| formula | case | theory | remark | result |
|---|---|---|---|---|
| Al2O3/Al0.25Ga0.75N(0001) | O vacancy (charge +2; 3.6 Å into the amorphous Al2O3 from the interface at the Ga face (0001) of Al0.25Ga0.75N; nearest its centre are Al at 2.1 Å, O at 2.2 Å and Al at 2.2 Å) in a stack | PBEsol on HSE06 geometries | atoms' shifts narrowly missed their lab check; one small model of the interface; the glass has partly ordered; includes a wider rearrangement of the stack | initial-state Al 2p BE with the defect minus that without it, for one atom 2.6 Å from the defect center 0.74 eV; initial-state O 1s core-level shift (CLS) in binding energy due to the defect for a single atom at 2.7 Å from its centre (lower in value of 2 inequivalent sites there) 1.00 eV; initial-state O 1s core-level shift (CLS) in binding energy due to the defect for a single atom at 2.7 Å from its centre (higher in value of 2 inequivalent sites there) 1.28 eV; initial-state Al 2p core-level shift (CLS) in binding energy due to the defect for a single atom at 2.8 Å from its centre (lower in value of 2 inequivalent sites there) 0.53 eV; initial-state Al 2p core-level shift (CLS) in binding energy due to the defect for a single atom at 2.8 Å from its centre (higher in value of 2 inequivalent sites there) 0.80 eV; initial-state O 1s BE with the defect minus that without it, for one atom 2.9 Å from the defect center 0.65 eV |
| HfO2 (amorphous) contacted on both sides by Ti3AlC(001) | N on O's site (1.6 Å into the amorphous HfO2 from the electrode's outer plane; nearest its centre are N at 0.0 Å, Al at 1.8 Å and Hf at 2.0 Å) in a stack | PBEsol on r2SCAN geometries | atoms' shifts narrowly missed their lab check; one small model of the interface; the stack's own moments are left out | initial-state Al 2p BE with the defect minus that without it, for one atom 1.8 Å from the defect center -0.41 eV; initial-state Hf 4f BE with the defect minus that without it, for one atom 2.0 Å from the defect center -0.52 eV; initial-state Hf 4f BE with the defect minus that without it, for one atom 2.1 Å from the defect center -0.44 eV; initial-state Ti 2p BE with the defect minus that without it, for one atom 2.4 Å from the defect center 0.21 eV; initial-state O 1s BE with the defect minus that without it, for one atom 2.6 Å from the defect center -0.06 eV; initial-state O 1s BE with the defect minus that without it, for one atom 2.7 Å from the defect center -0.08 eV |
| Al2O3 on the As-terminated (001) face of GaAs | As dangling bond (backed by two Ga and one As) (charge -1; 0.7 Å into the GaAs from the interface; nearest its centre are As at 0.0 Å, As at 2.5 Å and Ga at 2.5 Å) in a stack | PBEsol on HSE06 geometries | atoms' shifts narrowly missed their lab check; one small model of the interface | initial-state Al 2p BE with the defect minus that without it, for one atom 4.1 Å from the defect center -0.40 eV; initial-state Al 2p BE with the defect minus that without it, for one atom 4.2 Å from the defect center -0.34 eV |